{"compound": "freestanding (110)-oriented rutile TiO₂ (P42/mnm) film 6 cation layers thick", "system": "2×1 supercell, non-passivated, 2 Y_Ti and 1 V_O in each 38 Å² cell, dopants placed in the outermost cation layer", "method": "PBEsol on r2SCAN+rVV10 geometries", "remark": "the same calculation in r2SCAN+rVV10 missed its lab check; includes a lasting rearrangement of the host", "segregation energy from the film's middle (negative if favorable) [eV per Y]": -0.338}
{"compound": "freestanding HfO₂ membrane with (010) faces and 6 cation layers, derived from the polar oIII polymorph (Pca2_1)", "system": "polar axis c, 2×1 cell, bare, doped with 2 Y for Hf and 1 O vacancy per 53 Å² cell, dopants in the second cation layer at the face with the higher vacuum level before doping", "method": "r2SCAN on r2SCAN+rVV10 geometries", "remark": "the same calculation in r2SCAN+rVV10 missed its lab check; includes the doped film's leaving its phase with the dopants in the middle", "segregation energy from the film's middle (negative if favorable) [eV per Y]": 0.209}